- As4 Mg1 Na2 Rb2 Zn3 (No. 42), 1.5 GPa: DSH calculated electronic band gap 1.28 eV
- LiH (R3m), -4.5% biaxial strain in the (0001) plane, other dimensions held: TPSSh calculated electronic band gap 4.32 eV
- Sr2AuCu (Amm2): PBEsol calculated electronic band gap 0.00 eV
- Mo1 P4 Ta1 W2 (No. 156): HISS calculated electronic band gap 0.00 eV
- Ga1 In1 Ti2 (No. 123): MS2 calculated electronic band gap 0.00 eV
- MgZn4S4Se (R3m): HSE06 calculated electronic band gap 2.82 eV
- Ca1 Se2 (No. 15): PBE0 calculated electronic band gap 1.95 eV
- Ag1 Al4 Au1 Ca6 (No. 139), same cell size and shape as Ca6AgAuIn4: SOGGA calculated electronic band gap 0.00 eV
- Cd2 Mg1 N4 W1 (No. 121): M11 calculated electronic band gap 7.64 eV
- Al1 Cu3 (No. 123): r²SCAN calculated electronic band gap 0.00 eV
- NaPCO (R-3): HISS+SOC calculated electronic band gap 4.49 eV
- spinel MgGa2O4 (No. 227): HSE06 calculated electronic band gap 5.11 eV
- Al3 Ga1 P3 Sb1 (No. 8), 2 GPa: MN12-SX calculated electronic band gap 1.08 eV
- B1 Li3 N2 (No. 136): HSE06 calculated electronic band gap 4.70 eV
- Hf1 Pt1 Si1 (No. 216), +2% strain along the [001] axis, no transverse cell relaxation: HSE06 calculated electronic band gap 1.73 eV
- Mg1 Na1 O2 Rb1 (No. 15): GW (G₀W₀@HSE06) calculated electronic band gap 5.46 eV
- O2 Si1 (No. 14): HSE06 calculated electronic band gap 7.49 eV [lab value: O2 Si1 (phase not stated): band gap = 9.0 eV (300 K)]
- C1 V2 (No. 162): LDA (VWN) calculated electronic band gap 0.00 eV [lab value: VC0.5 (alloy, orthorhombic, Pbcn): band gap = 0 eV (a metal, no gap)]
- As2 Au2 Cs3 Rb1 (No. 6), same cell size and shape as Cs3RbAu2Sb2: HSE06 calculated electronic band gap 1.06 eV
- Al1 Ta4 (No. 87): HSE06 calculated electronic band gap 0.00 eV
- Mg2 S4 Th1 (No. 65): DD-RSH-CAM+SOC calculated electronic band gap 3.41 eV
- Ba1 Bi2 Mn2 (No. 139), 1 GPa: HSE06 calculated electronic band gap 0.62 eV
- S5 Te1 W3 (No. 8): HSE06+D3(BJ) calculated electronic band gap 1.11 eV
- zircon-type CaCrO4: HSE06 calculated electronic band gap 3.56 eV
- MoSi5Ge6 (P3m1): HSE06 calculated electronic band gap 0.00 eV
- Hf2 Si4 Ti1 W1 (No. 25): HSE06 calculated electronic band gap 0.00 eV
- BeCdGe2Sb4 (I-4): HSE06 calculated electronic band gap 0.45 eV
- Hg1 Mg1 Se4 Zn2 (No. 115), under biaxial strain of -1.5% in the (001) plane: r2SCAN50 (remark: doubtful: differences from other cells or methods may come from unequal k-meshes, smearings or other settings) calculated electronic band gap 4.02 eV
- wurtzite ZnSe: PBEsol calculated electronic band gap 1.28 eV [lab value: band gap = 2.8 eV (wurtzite, 300 K, direct)]
- HfCu3Se2S2 (Cmm2): HSE06 (remark: doubtful: it relaxed to a cell whose proportions differ from the given one's by over 8%) calculated electronic band gap 0.00 eV
- Hf3 Se5 Te3 Ti1 (No. 156), 4 GPa: BEEF-vdW calculated electronic band gap 0.00 eV
- Hf1 Na2 Rb2 Te4 (No. 21), same cell size and shape as Cs2Na2HfTe4: rev-vdW-DF2 calculated electronic band gap 1.86 eV